{"compound": "SiO₂(101) (α-cristobalite, 4.9 single silanols/nm²)", "system": "band of the bend of OH bonded to Si (mixed with the motion of the slab's own bonds; Si-O stretch of OH bonded to Si; 2 modes per cell) at the reacting site before the step O-HfCl3* + H2O → O-HfCl2(OH)* + HCl (earlier: HfCl4 binds at O-H and loses Cl as HCl), 1.6 nm² cell", "method": "rev-vdW-DF2", "remark": "such values missed their lab check in r2SCAN+rVV10; less sure, as it couples to atoms that were held", "harmonic freq. (intensity-weighted avg.) [cm-1]": 848}